Within HSE06 ΔSCF on r²SCAN+rVV10 geometries, a surface Al atom (bonded to 3 N, and to N of the adsorbate; 0.1 Å above the adsorbate-free surface's top heavy atom; Al-N 1.87 to 1.89 Å, Al-adsorbate N 1.87 Å; one of 2 alike) beside reacted Sn(NMe2)4 (split into C4H12N2Sn (on Al and N), C2H6N (on Al and N) and C2H6N (on Al)) on clean (10-10) surface of AlN (coverage 0.59 × 10¹⁴ cm⁻²) (remark: its lab check passed, but had no case like this; other products may be lower) is found to have an Al 2p3/2 binding energy shift relative to the substrate peak of 0.22 eV.
A surface Al atom (bonded to 3 O, and to Cl of the adsorbate; 0.2 Å below the adsorbate-free surface's top heavy atom) beside intact adsorbed AlCl3 on bare amorphous Al2O3 (coverage 0.90 per nm²) was studied in r²SCAN ΔSCF on r²SCAN+rVV10 geometries (remark: its lab check passed, but had no case like this; one small patch, and a learned potential made the glass; partly dissociated, with a bond stretched by over 18%; a bond of the surface opens), where its Al 2p3/2 binding energy shift relative to the substrate peak equals 0.45 eV, its initial-state contribution to the substrate-referenced aluminum 2p3/2 binding-energy shift equals 0.24 eV and its core-hole screening contribution to the Al 2p3/2 BE shift relative to the substrate signal equals 0.21 eV.
Within PBEsol ΔSCF on r²SCAN+rVV10 geometries, an Al atom (bonded to 2 C and Cl, and to F of the surface) of intact adsorbed AlMe2Cl on fluorinated m-HfO2(-111) slab with 18.3 F atoms per nm² of surface (coverage 0.76 × 10¹⁴ cm⁻²) (remark: not checked against measurements; the surface is metastable, as it has a lower form; a bond of the surface opens) is found to have a ΔBE(Al 2p3/2) vs. Al bonded to 2 C and Cl in AlMe2Cl(g) of -0.81 eV.
Within RPBE ΔSCF on r²SCAN+rVV10 geometries, an Al atom (in C2H6Al; bonded to 2 C, and to 3 Co of the surface) of the adsorbed product of the step AlMe3 → AlMe2* + Me* on pristine Co(0001) (coverage 1.19 × 10¹⁴ cm⁻²) (remark: not checked against measurements; the product may have lower forms) is found to have a core-level Al 2p3/2 binding-energy shift (relative to Al bonded to 3 C in gaseous AlMe3, after adding the adsorbate-free surface's work function) of -2.26 eV.
An Al atom (bonded to 3 C, and to N of the surface) of intact adsorbed AlEt3 on adsorbate-free β-Si3N4(0001) (coverage 0.67 × 10¹⁴ cm⁻²) was studied in PBEsol ΔSCF on r²SCAN+rVV10 geometries (remark: not checked against measurements; the surface is metastable, as it has a lower form; at best metastable, as a reacted form is lower), where its Al 2p3/2 core-level shift relative to Al bonded to 3 C in gas-phase AlEt3 equals 0.39 eV.
Within HSE06 ΔSCF on r²SCAN+rVV10 geometries, an Al atom (in C4H10AlO; bonded to O and C, and to 3 O of the surface) of the adsorbed product of the step O-H* + AlMe2(OiPr) → O-AlMe(OiPr)* + CH4 on OH-terminated m-ZrO2(001) (7.5 bridging OH nm⁻²) (coverage 0.93 × 10¹⁴ cm⁻²) (remark: not checked against measurements; the product may have lower forms) is found to have a ΔEb(Al 2p3/2) relative to the Al site with bonds to O and 2 C in an isolated Me2Al(OiPr) molecule of -1.11 eV.
An Al atom (bonded to 3 Cl, and to O of the surface) of intact adsorbed AlCl3 on a-Si2N2O carrying 1.7 NH2, 3.4 OH and 3.4 NH groups per square nanometre (coverage 0.85 × 10¹⁴ cm⁻²) was studied in HSE06 ΔSCF on r²SCAN+rVV10 geometries (remark: not checked against measurements; one small patch, and a learned potential made the glass; the surface is metastable, as it has a lower form; a bond of the surface opens), where its ΔBE(Al 2p3/2) vs. gas-phase AlCl3 (reference Al bonded to 3 Cl) equals -3.67 eV.
An Al atom (in C4H10Al; bonded to 2 C, and to 2 O of the surface) of reacted AlEt3 (split into C4H10Al (on Ga and O) and C2H5 (on Ga)) on adsorbate-free β-Ga2O3(010) (coverage 0.73 × 10¹⁴ cm⁻²) was studied in PBEsol ΔSCF on r²SCAN+rVV10 geometries (remark: not checked against measurements; the surface is metastable, as it has a lower form; other products may be lower), where its Al 2p3/2 core-level shift relative to Al bonded to 3 C in gas-phase AlEt3 equals 0.87 eV.
A surface Al atom (bonded to 6 Ni and 2 Al, and to Cl of the adsorbate; 0.1 Å above the adsorbate-free surface's top heavy atom) beside intact adsorbed WOCl4 on clean (110) surface of NiAl (coverage 1.08 × 10¹⁴ cm⁻²) was studied in r²SCAN ΔSCF on r²SCAN+rVV10 geometries (remark: its lab check passed, but had no case like this; partly dissociated, with a bond stretched by over 18%), where its Al 2p3/2 binding energy shift relative to the substrate peak equals 0.40 eV, its initial-state contribution to the substrate-referenced aluminum 2p3/2 binding-energy shift equals 0.44 eV and its core-hole screening contribution to the Al 2p3/2 BE shift relative to the substrate signal equals -0.04 eV.
Within r²SCAN ΔSCF on r²SCAN+rVV10 geometries, an Al atom (bonded to C and 2 Cl, and to Si of the surface) of intact adsorbed AlMeCl2 on bare Pnma-NiSi(010) (shortest cell edge along b) (coverage 0.89 × 10¹⁴ cm⁻²) (remark: not checked against measurements; the thin slab distorts; the surface is metastable, as it has a lower form; at best metastable, as a reacted form is lower) is found to have a core-level Al 2p3/2 binding-energy shift (relative to Al bonded to C and 2 Cl in gaseous AlMeCl2, after adding the adsorbate-free surface's work function) of -3.29 eV, an initial-state part of the Al 2p3/2 shift (relative to Al bonded to C and 2 Cl in gaseous AlMeCl2, after adding the adsorbate-free surface's work function) of -0.52 eV and a final-state (screening) part of the Al 2p3/2 shift (relative to Al bonded to C and 2 Cl in gaseous AlMeCl2, after adding the adsorbate-free surface's work function) of -2.77 eV.
An Al atom (in C4H10Al; bonded to 2 C, and to 2 O of the surface) of reacted AlEt3 (split into C4H10Al (on Cu and O) and C2H5O (with O from the slab, with no bond to the surface)) on clean (111) surface of Cu2O (coverage 0.81 × 10¹⁴ cm⁻²) was studied in HSE06 ΔSCF on r²SCAN+rVV10 geometries (remark: not checked against measurements; another termination may be more stable; the surface is metastable, as it has a lower form; other products may be lower), where its Al 2p3/2 core-level shift relative to Al bonded to 3 C in gas-phase AlEt3 equals -0.53 eV.
An Al atom (in C2H6Al; bonded to 2 C, and to 4 Cu of the surface) of the adsorbed product of the step AlMe3 → AlMe2* + Me* on pristine Cu(100) (coverage 0.99 × 10¹⁴ cm⁻²) was studied in PBEsol ΔSCF on r²SCAN+rVV10 geometries (remark: not checked against measurements; the product may have lower forms), where its core-level Al 2p3/2 binding-energy shift (relative to Al bonded to 3 C in gaseous AlMe3, after adding the adsorbate-free surface's work function) equals -2.24 eV.
An Al atom (in C2H5Al; bonded to C, and to 3 O of the surface) of the adsorbed product of the step O-H* + O-AlEt2* → (O)2AlEt* + C2H6 (earlier: AlEt3 monomer binds at O-H and loses Et as C2H6) on amorphous Ta2O5 with a surface OH density of 4.7 nm⁻² (coverage 0.79 × 10¹⁴ cm⁻²) was studied in HSE06 ΔSCF on r²SCAN+rVV10 geometries (remark: not checked against measurements; one small patch, and a learned potential made the glass; the surface is metastable, as it has a lower form; the product may have lower forms), where its Al 2p3/2 core-level shift relative to Al bonded to 3 C in gas-phase AlEt3 equals -0.49 eV.
Within r²SCAN ΔSCF on r²SCAN+rVV10 geometries, an Al atom (in C4H10Al; bonded to 2 C, and to 2 O of the surface) of reacted AlEt3 (split into C4H10Al (on O) and C2H5 (on Zn)) on hydroxylated wurtzite ZnO(0001) (5.6 bridging OH/nm²) (coverage 0.92 × 10¹⁴ cm⁻²) (remark: not checked against measurements; the slab has an unscreened polarization field; other products may be lower) is found to have an Al 2p3/2 core-level shift relative to Al bonded to 3 C in gas-phase AlEt3 of -2.51 eV, an initial-state part of the Al 2p3/2 shift (relative to Al bonded to 3 C in gaseous AlEt3) of -1.37 eV and a final-state (screening) part of the Al 2p3/2 shift (relative to Al bonded to 3 C in gaseous AlEt3) of -1.14 eV.
Within PBEsol ΔSCF on r²SCAN+rVV10 geometries, an Al atom (bonded to H and 2 C) of intact adsorbed AlHMe2 on pristine Ir(111) (coverage 0.98 × 10¹⁴ cm⁻²) (remark: not checked against measurements; at best metastable, as a reacted form is lower; a charge-transfer final state, so the main line may lie higher) is found to have a core-level Al 2p3/2 binding-energy shift (relative to Al bonded to H and 2 C in gaseous AlHMe2, after adding the adsorbate-free surface's work function) of -0.97 eV.